Calculated properties

With CCSD(T)//ωB97X-D3(BJ), we obtain for the gas-phase dissociation Hf(iPr)Cl3 → Hf(iPr)Cl2 + Cl (remark: not checked against measurements) a bond strength (BDE, 0 K) of 5.48 eV.
Calculations on the gas-phase dissociation FeCp(NH2) → Fe(NH2) + Cp with CCSD(T)//ωB97X-D3(BJ) (remark: not checked against measurements; a ground state's spin is unsure) yield a bond strength (BDE, 0 K) of 3.92 eV.
With r²SCAN-D4//ωB97X-D3(BJ), we obtain for the gas-phase dissociation PMe2(NEtMe) → PMe2 + NEtMe (remark: not checked against measurements) a bond strength (BDE, 0 K) of 2.59 eV.
Calculations on the gas-phase dissociation Mg(OH)(Me-amd) → Mg(Me-amd) + OH (Me-amd: N,N'-dimethylacetamidinato) with PBE0-D3(BJ)//ωB97X-D3(BJ) (remark: not checked against measurements) yield a bond strength (BDE, 0 K) of 4.65 eV.
Calculations on the gas-phase dissociation AlMe2(NEt2) → AlMe(NEt2) + CH3 with CCSD(T)//ωB97X-D3(BJ) (remark: not checked against measurements) yield a bond strength (BDE, 0 K) of 3.58 eV.
Calculations on the gas-phase dissociation ScH(NEtMe)2 → ScH(NEtMe) + NEtMe with r²SCAN-D4//ωB97X-D3(BJ) (remark: not checked against measurements) yield a bond strength (BDE, 0 K) of 3.59 eV.
Calculations on the gas-phase dissociation TeH(hmds) → TeH + hmds (hmds: bis(trimethylsilyl)amido) with ωB97M-V//ωB97X-D3(BJ) (remark: not checked against measurements) yield a bond strength (BDE, 0 K) of 2.28 eV.
With CCSD(T)//ωB97X-D3(BJ), we obtain for the gas-phase dimer dissociation [MgBr2]2 → 2 MgBr2 (remark: not checked against measurements) a bond strength (BDE, 0 K) of 1.66 eV.
With CCSD(T)//ωB97X-D3(BJ), we obtain for the gas-phase dissociation CoF(CO)3 → CoF(CO)2 + CO (remark: not checked against measurements; some of this molecule's thresholds have a large triples correction; a ground state's spin is unsure) a bond strength (BDE, 0 K) of 1.02 eV.
With CCSD(T)//ωB97X-D3(BJ), we obtain for the gas-phase dissociation SiMe3(iBu) → SiMe3 + iBu (remark: not checked against measurements) a bond strength (BDE, 0 K) of 3.81 eV.
With r²SCAN-D4//ωB97X-D3(BJ), we obtain for the gas-phase dissociation MnCp(CO)(OH2) → Mn(CO)(OH2) + Cp (remark: not checked against measurements; a ground state's spin is unsure) a bond strength (BDE, 0 K) of 3.42 eV.
Calculations on the gas-phase dissociation Zr(SiMe3)(OMe)3 → Zr(OMe)3 + SiMe3 with B2GP-PLYP-D3(BJ)//ωB97X-D3(BJ) (remark: not checked against measurements) yield a bond strength (BDE, 0 K) of 2.61 eV.
Calculations on bond scission in a free Nb(SiH3)Cl4 molecule to form NbCl4 and SiH3 with CCSD(T)//ωB97X-D3(BJ) (remark: not checked against measurements) yield a bond strength (BDE, 0 K) of 1.46 eV.
With ωB97M-V//ωB97X-D3(BJ), we obtain for the gas-phase dissociation SeMe(NHtBu) → Se(NHtBu) + CH3 (remark: not checked against measurements) a bond strength (BDE, 0 K) of 2.26 eV.
With CCSD(T)//ωB97X-D3(BJ), we obtain for the gas-phase dissociation GeF4(PH3) → GeF4 + PH3 (remark: not checked against measurements) a bond strength (BDE, 0 K) of 0.00 eV.
With CCSD(T)//ωB97X-D3(BJ), we obtain for bond scission in a free ZrF4(PH3) molecule to form ZrF4 and PH3 (remark: not checked against measurements) a bond strength (BDE, 0 K) of 0.39 eV.